| crystal | case | functional | effective coordination number (ECN) of Tb | mean bond length around Tb [angstrom] | effective coordination number (ECN) of Hf | mean bond length around Hf [angstrom] | effective coordination number (ECN) of Zr | mean bond length around Zr [angstrom] |
|---|---|---|---|---|---|---|---|---|
| monoclinic (P21/c) Hf0.5Zr0.5O2 with Tb on 18.8% of the cation sites and compensating vacancies on 4.69% of the O sites | stress-free, one quasi-random Hf13Zr13Tb6O61 cell | r2SCAN+rVV10 | 6.6 | 2.300 | 6.6 | 2.127 | 6.2 | 2.122 |